{"compound": "K2RaSnPo4", "space_group": "I-42m", "method": "r2SCAN shifted to the HSE06 gap + spin-orbit coupling", "n_∞": 2.94, "electronic contribution to the dielectric constant": 8.67, "real refractive index (589 nm)": 2.24, "optical anisotropy Δn in the long-wavelength limit": 0.028, "Δn(589 nm)": 0.121, "photon energy at which the direct absorption coefficient reaches 1 μm⁻¹ [eV]": 1.09}
{"compound": "NaGd(SO4)2·H2O", "space_group": "P3221", "method": "DFT-r2SCAN", "effective mass of holes in the a–b plane [m_e]": 7.9}
{"compound": "Bi1 Ca1 O3", "space_group": "R3", "method": "DFT-r2SCAN", "computed logarithmic volume derivative of the minimum direct bandgap [eV]": -0.42, "bulk modulus [GPa]": 111}
{"compound": "O4 Pb1 Pt2", "space_group": "P-1", "method": "DFT-r2SCAN", "G [GPa]": 57.3, "Young's modulus [GPa]": 146, "Poisson's ratio": 0.27, "mass density [g/cm³]": 11.8, "bulk modulus [GPa]": 97.2, "universal elastic anisotropy index": 0.70}
{"compound": "Co1 Cu2 O4", "space_group": "Fd-3m", "method": "r2SCAN+U", "formation enthalpy [eV atom⁻¹]": -0.92}
{"compound": "Ti2MoPt", "space_group": "Fm-3m", "method": "DFT-r2SCAN", "electronic density of states N(E_F) with SO coupling [per eV per atom]": 0.19}
{"compound": "C2 Sc1 Ta2", "space_group": "C2/c", "method": "DFT-r2SCAN", "B_0 [GPa]": 203}
{"compound": "cubic lithium bismuthide", "lab value": "band gap 0.7 eV (thermal gap)", "method": "DFT-HSE06", "computed E_gap [eV]": 0.80}
{"compound": "Sc3ZrSn2", "space_group": "P-4m2", "method": "DFT-r2SCAN", "electron occupation of the 3d subshell per scandium atom": 1.8, "Sc 3d-band center vs. E_F (occupied states) [eV]": -1.42, "electron occupation of the 4d subshell per zirconium atom": 3.3, "Zr 4d-band center vs. E_F (occupied states) [eV]": -1.41, "electron occupation of the 5s subshell per tin atom": 1.4, "Sn 5s-band center vs. E_F (occupied states) [eV]": -7.62}
{"compound": "Fe3RhPt4", "space_group": "Pmma", "method": "DFT-r2SCAN", "magnetisation μ_0M [T]": 1.19, "electron spin polarisation at ε_F [%]": -16}
{"compound": "Br1 Se1 Tl3", "space_group": "C2/m", "method": "r2SCAN+rVV10", "electron density-of-states effective mass [m_e]": 1.5, "300 K effective density of conduction-band states N_C [cm^-3]": 4.4e+19, "splitting between the lowest and second-lowest conduction bands [eV]": 0.43, "hole effective mass [m_e]": 0.38, "hole DOS mass m_dh [m_e]": 0.59, "VB effective density of states at room temperature [cm^-3]": 1.1e+19}
{"compound": "Ti6MnGe2", "space_group": "P-62m", "method": "DFT-r2SCAN", "interband contribution to ε_2 at 0.5 eV": 73, "interband contribution to ε_2 at 0.75 eV": 46, "interband contribution to ε_2 at 1 eV": 39, "interband contribution to ε_2 at 1.25 eV": 32, "interband contribution to ε_2 at 1.5 eV": 29, "interband contribution to ε_2 at 2 eV": 19}
{"compound": "Ba2Pd3Au", "space_group": "R-3m", "method": "DFT-r2SCAN", "interband contribution to ε_2 at 0.5 eV": 15, "interband contribution to ε_2 at 0.75 eV": 12, "interband contribution to ε_2 at 1 eV": 24, "interband contribution to ε_2 at 1.25 eV": 26, "interband contribution to ε_2 at 1.5 eV": 18, "interband contribution to ε_2 at 2 eV": 17}
{"compound": "C4H16Cl4CuN2O2", "space_group": "C2/c", "method": "r2SCAN+rVV10", "depth of the opposite-spin VBM below the overall VBM [eV]": 0.08, "opposite-spin CBM relative to the overall CBM [eV]": 3.95}
{"compound": "La2ZnGa", "space_group": "P4/mmm", "method": "DFT-r2SCAN", "magnitude of the Zn quadrupole coupling constant [MHz]": 1.57, "Zn NQR frequency ν_NQR (highest line) [MHz]": 0.470, "principal EFG component V_zz at the Ga site [×10²¹ V/m²]": 1.29, "η_Q(Ga)": 0.00, "magnitude of the Ga quadrupole coupling constant [MHz]": 5.33, "Ga NQR frequency ν_NQR (highest line) [MHz]": 2.66}
{"compound": "MnFe3", "space_group": "P63/mmc", "method": "DFT-r2SCAN", "average volume per atom [Å³/atom]": 12.0}
{"compound": "Mn6 Pt1 Rh5", "space_group": "Cmmm", "method": "DFT-r2SCAN", "DOS at the Fermi level [per eV per atom]": 0.49}
{"compound": "Zn2CoTeO6", "space_group": "C2/c", "method": "r2SCAN+U", "AFM–PM transition temperature T_N [K]": 5.7, "magnetic ordering temperature in the mean-field approximation [K]": 16, "asymptotic Curie temperature [K]": 14, "width of the magnon spectrum [meV]": 5.5, "maximum magnon velocity [km/s]": 0.30, "velocity of the slowest spin waves [km/s]": 0.14}
{"compound": "Ge2 Ir1 La6", "space_group": "P-62m", "method": "DFT-r2SCAN", "avg. Bader charge (La) [e]": 1.03, "avg. Bader charge (Ir) [e]": -2.38, "avg. Bader charge (Ge) [e]": -1.91}
{"compound": "Au1 C2 Sb1 Y4", "space_group": "P-6m2", "method": "DFT-r2SCAN", "plasma frequency [eV]": 3.38, "rms Fermi velocity ⟨v_F²⟩^(1/2) [×10⁵ m/s]": 4.77, "product of resistivity and mean free path [×10⁻¹⁶ Ω m²]": 24.6, "ω_p,min [eV]": 1.02, "maximum Drude plasma frequency [eV]": 4.07, "electrical resistivity times electron mean free path (ρ·λ) for transport along the best axis [×10⁻¹⁶ Ω m²]": 17.6}
{"compound": "Mn3 Ru1 Sc2", "space_group": "P63/mmc", "method": "DFT-r2SCAN", "average volume per atom [Å³/atom]": 16.3}
{"compound": "Co2 Ni1 Rh5", "space_group": "I4/mmm", "method": "DFT-r2SCAN", "optical reflectivity R at 450 nm [%]": 71, "optical reflectivity R at 550 nm [%]": 74, "optical reflectivity R at 633 nm [%]": 74, "optical reflectivity R at 650 nm [%]": 74}
{"compound": "Al1 Ga5 La2", "space_group": "Amm2", "method": "DFT-r2SCAN", "remark": "metallic, and in good metals electrons carry most of the heat", "bulk-to-shear modulus ratio": 1.55, "longitudinal sound velocity [km/s]": 4.54, "transverse elastic wave velocity v_t [km/s]": 2.67, "average speed of sound [km/s]": 2.96, "θ_D [K]": 316, "minimal lattice thermal conductivity (k_min) [W/(m·K)]": 0.71}
{"compound": "Ca1 Cl6 Mg1 Mn1", "space_group": "P42nm", "method": "r2SCAN+U", "formation enthalpy [eV atom⁻¹]": -2.14}